Simulation summary

An O atom (bonded to 2 In and 1 Ga; 3.80 Å from the defect) at an O vacancy holding two H (charge +2; as one H on metal and a hydroxyl; the missing O was bonded to 3 In and 1 Zn; nearest metals In at 1.8 Å, Zn at 2.0 Å, In at 2.4 Å, In at 2.6 Å and Ga at 3.5 Å) in amorphous InGaZnO₄ (a-InGaZnO₄) was studied in r²SCAN (remark: such values missed their lab check; a learned potential made the glass; includes a lasting rearrangement of the glass), where its quadrupole coupling C_Q of ¹⁷O equals 4.80 MHz and its field-gradient asymmetry η equals 0.47.